Within LDA, the V_{Te}⁰ defect (next to 3 Ge and 3 Sc) in Sc2Ge2Te5 [P-3m1, trigonal] (36-atom host supercell, chemical potentials taken from the elemental phases) (remark: doubtful: it includes the strain energy of another functional's geometry) is found to have an E_f of 2.73 eV. The V_{Cs}⁰ defect in Cs2AgAlCl6 [Fm-3m, cubic] (40-atom host supercell, chemical potentials taken from the elemental phases) was studied in PET-OMat-S (machine-learned potential), where its E_f equals 4.36 eV. Within r2SCAN, the V_{P}⁰ defect in ThCr2Si2-type LaCo2P2 (25-atom host supercell, chemical potentials taken from the elemental phases) (remark: doubtful: it includes the strain energy of another functional's geometry) is found to have an E_f of 3.57 eV. Within r2SCAN, the V_{Ge}⁰ defect (site 1 of 5) in SiGe5N8 [Pm, monoclinic] (28-atom host supercell, chemical potentials taken from the elemental phases) is found to have an E_f of 9.01 eV. The Li_{i}⁰ defect in α-Ga2O3 (in the oxygen-rich limit, using a cell of 40 atoms) was studied in MACE-MPA-0 (machine-learned potential), where its E_f equals -0.89 eV. Within PBEsol, the V_{Cs}⁰ defect in CsLuS2 [P6_3/mmc, hexagonal] (32-atom host supercell, chemical potentials taken from the elemental phases) is found to have an E_f of 2.88 eV. The W_{Se}⁰ defect in W2S3Se [P3m1, trigonal] (24-atom host supercell, chemical potentials taken from the elemental phases) was studied in rev-vdW-DF2, where its E_f equals 5.69 eV. Within PBE, the V_{As}⁰ defect (next to 1 Al and 3 Ga) in Ga7AlP2As6 [R3, rhombohedral] (32-atom host supercell, chemical potentials taken from the elemental phases) (remark: doubtful: it includes the strain energy of another functional's geometry) is found to have an E_f of 1.82 eV. Within r2SCAN, a neutral As vacancy (next to 4 Al) in GaAl2PAs2 [P3m1] (24-atom cell, from the pure elements) (remark: doubtful: it includes the strain energy of another functional's geometry) is found to have an E_f of 4.35 eV. Within SCAN, the V_{Ti}⁰ defect in TiMoNi4 [F-43m, cubic] (24-atom host supercell, chemical potentials taken from the elemental phases) (remark: doubtful: it includes the strain energy of another functional's geometry) is found to have an E_f of 3.84 eV. The V_{Hf}⁰ defect in HfTaC2 [R-3m, rhombohedral] (28-atom host supercell, chemical potentials taken from the elemental phases) was studied in MACE-MPA-0 (machine-learned potential), where its E_f equals 5.86 eV. The V_{S}⁰ defect in In4Se3S [P3m1, trigonal] (32-atom host supercell, chemical potentials taken from the elemental phases) was studied in PBE+D3(BJ), where its E_f equals 2.68 eV. The Sb_{i}⁰ defect in InGaAsSb [R3m, rhombohedral] (52-atom host supercell, chemical potentials taken from the elemental phases) was studied in PET-OMat-S (machine-learned potential), where its E_f equals 1.88 eV. Within PBE, the V_{O}⁰ defect (site 3 of 6) in Hf3ZrO8 [Amm2, orthorhombic] (24-atom host supercell, chemical potentials taken from the elemental phases) (remark: doubtful: it includes the strain energy of another functional's geometry) is found to have an E_f of 5.95 eV. The Li_{i}⁰ defect in rock-salt MgS (in the sulfur-rich limit, using a cell of 32 atoms) was studied in MACE-MPA-0 (machine-learned potential), where its E_f equals 0.91 eV. The V_{Zn}⁰ defect in Au2ZnSiO4 [P-3m1, trigonal] (32-atom host supercell, chemical potentials taken from the elemental phases) was studied in PBE+D3 (remark: doubtful: it includes the strain energy of another functional's geometry), where its E_f equals 5.11 eV. Within AM05, the Rb_{i}⁰ defect in B1 RbCl (in the rubidium-rich limit, using a cell of 32 atoms) (remark: doubtful: it includes the strain energy of another functional's geometry) is found to have an E_f of 2.88 eV. A neutral C vacancy in ZrNbCN [P4/mmm] (under +3.6% of biaxial strain in the (001) plane (on the ordered crystal's own axes), 32-atom cell, from the pure elements) was studied in PBEsol, where its E_f equals 0.01 eV. The Se_{i}⁰ defect in gamma-GaSe [R3m, rhombohedral] (Se-rich chemical potentials, 64 atoms per supercell, biaxial ε∥ = +2% in (0001)) was studied in LDA (remark: doubtful: it includes the strain energy of another functional's geometry), where its E_f equals 0.68 eV. Within r2SCAN, a neutral Si interstitial in GeSi9 [Cm] (30-atom cell, Ge-rich) (remark: doubtful: it includes the strain energy of another functional's geometry) is found to have an E_f of 4.07 eV. Within MACE-MPA-0 (machine-learned potential), the V_{Si}⁰ defect (site 3 of 11) in GeSi11 [P3m1, trigonal] (in the silicon-rich limit, using a cell of 48 atoms) is found to have an E_f of 2.77 eV. Within SevenNet-0 (machine-learned potential), the V_{Te}⁰ defect (6-fold site) in GeSb2Se2Te2 [R3m, rhombohedral] (28-atom host supercell, chemical potentials taken from the elemental phases) (remark: doubtful: it includes the strain energy of another functional's geometry) is found to have an E_f of 1.27 eV. Within PBEsol, the V_{As}⁰ defect (site 1 of 4) in Ga5BAs6 [Pmm2, orthorhombic] (24-atom host supercell, chemical potentials taken from the elemental phases) is found to have an E_f of 3.29 eV. The F_{i}⁰ defect in InGaAl2N4 [P-42m, tetragonal] (32-atom host supercell, chemical potentials taken from the elemental phases) was studied in PBEsol (remark: doubtful: it includes the strain energy of another functional's geometry), where its E_f equals 0.23 eV. A neutral Se vacancy in ZrSeTe [P3m1] (27-atom cell, from the pure elements) was studied in LDA, where its E_f equals 3.40 eV. Within PBEsol+D3(BJ), a neutral N vacancy (site 3 of 8) in Sn2Si3GeN8 [Pm] (28-atom cell, from the pure elements) (remark: doubtful: it includes the strain energy of another functional's geometry) is found to have an E_f of 3.77 eV. The O_{i}⁰ defect in WMoSeTe3 [P3m1, trigonal] (24-atom host supercell, chemical potentials taken from the elemental phases) was studied in r²SCAN+rVV10 (remark: doubtful: it includes the strain energy of another functional's geometry), where its E_f equals 0.85 eV. The Mo_{Se}⁰ defect in MoSeTe [P-6m2, hexagonal] (24-atom host supercell, chemical potentials taken from the elemental phases) was studied in rev-vdW-DF2, where its E_f equals 5.05 eV. A neutral Sn vacancy in Si2GeSn [P3m1] (36-atom cell, from the pure elements) was studied in PBEsol (remark: doubtful: it includes the strain energy of another functional's geometry), where its E_f equals 1.25 eV. Within SevenNet-l3i5 (machine-learned potential), the V_{O}⁰ defect in GeSiN2O [Cm, monoclinic] (biaxial ε∥ = -1.5%, (001) plane in the ordered lattice's basis, cell size 35 atoms, μi at pure-element values) is found to have an E_f of 4.25 eV. Within MACE-MPA-0 (machine-learned potential), the V_{Ga}⁰ defect (next to 1 As and 3 P) in Ga3P2As [Imm2, orthorhombic] (30-atom host supercell, chemical potentials taken from the elemental phases) is found to have an E_f of 2.68 eV. A neutral Rb vacancy in rock-salt RbBr [Fm-3m] (32-atom cell, Br-rich) was studied in PBE (remark: doubtful: it includes the strain energy of another functional's geometry), where its E_f equals 1.05 eV.